Calculated properties

Compound; Symmetry; System; Theory; Result; expt.
Bi2O3 (bismuth trioxide); #164; under 3 GPa; DFT-PBE; "lattice constant a 3.864 Å; lattice constant c 5.958 Å; density 10.04 g/cm³; mean distance to the nearest neighbour 2.389 Å; shortest distance from Bi to its first shell of neighbours 2.322 Å; longest distance from Bi to its first shell of neighbours 2.353 Å"; Bi2O3 (phase not stated) at ambient pressure: density = 9.044 g/cm³ (from fused basic nitrate)
PbSnBa2O6; #225; -1% isotropic strain within the (001) plane; DFT-PBE; volume 15.3 Å³ per atom; -
Sn4Se3S; #221; cell parameters taken from Pb4Se3S; CHGNet 0.3.0 (machine-learned potential); lowest optical phonon at the zone centre (negative if imaginary) -103.8 cm⁻¹; -
In3B5N8; #44; -; r2SCAN+D3(BJ); density of states within about 0.4 eV of the Fermi level 0.139 states/eV per atom; -